DFT results

## underdense amorphous InGaZnO₄ of density 5.53 g/cm³, O atom (bonded to 1 In and 2 Ga; 2.67 Å from the defect) at an O vacancy holding two H (charge 0; as two H on metals; the missing O was bonded to 2 In, 1 Ga and 1 Zn; nearest metals Ga at 1.7 Å, Zn at 2.1 Å, In at 2.5 Å, In at 2.8 Å and Ga at 2.9 Å)
r2SCAN results
remark: such values missed their lab check; a learned potential made the glass
quadrupole coupling C_Q of ¹⁷O: 5.62 MHz
field-gradient asymmetry η: 0.50

## amorphous indium gallium zinc oxide with an atomic ratio of In:Ga:Zn = 2:1:1, O atom (bonded to 3 In and 1 Zn; 3.69 Å from the defect) at an O vacancy holding one H (charge -1; as H on metal; the missing O was bonded to 1 In and 2 Ga; nearest metals Ga at 1.9 Å, In at 2.0 Å, Ga at 2.7 Å, Zn at 3.1 Å and Zn at 3.3 Å)
HSE06 on r2SCAN geometries results
remark: such values missed their lab check; a learned potential made the glass; it may ionize in a larger cell; metals trap two of the electrons, and in HSE06 such forms are almost never as stable as charge +1
quadrupole coupling C_Q of ¹⁷O: 2.94 MHz

## amorphous In-Ga-Zn oxide (In:Ga:Zn = 1:4:1), O atom (bonded to 1 In, 1 Ga and 2 Zn at 1.84 to 2.14 Å), defect-free, quenched sample 2
r2SCAN with semicore states results
remark: such values missed their lab check; a learned potential made the glass
quadrupole coupling C_Q of ¹⁷O: 3.13 MHz

## amorphous indium gallium zinc oxide with an atomic ratio of In:Ga:Zn = 4:2:3, O atom (bonded to 1 In and 3 Zn; 2.78 Å from the defect) at an O vacancy holding two H (charge 0; as two H on metals; the missing O was bonded to 3 In and 1 Zn; nearest metals Zn at 2.1 Å, In at 2.2 Å, In at 2.3 Å, In at 2.5 Å and Zn at 3.1 Å)
HSE06 on r2SCAN geometries results
remark: such values missed their lab check; a learned potential made the glass
quadrupole coupling C_Q of ¹⁷O: 3.35 MHz